First-principles data

indium gallium telluride InGaTe [P3m1, no. 156], -2% uniaxial deformation along [0001] / DFT-PBEsol (remark: without LO-TO splitting) / top zone-centre optical mode: 136 cm⁻¹
LaAuGa₂ intermetallic [R-3m, no. 166] / MS-PBEl / formation energy from the elements: -0.74 eV atom⁻¹
Ta₂NbIr intermetallic [P4₂/mmc, no. 131] / SevenNet-l3i5 (machine-learned potential) (remark: without LO-TO splitting) / top zone-centre optical mode: 299 cm⁻¹
indium gallium aluminum arsenide InGaAl₃As₅ [Imm2, no. 44] / DFT-HSE06 / theoretical electronic band gap: 1.81 eV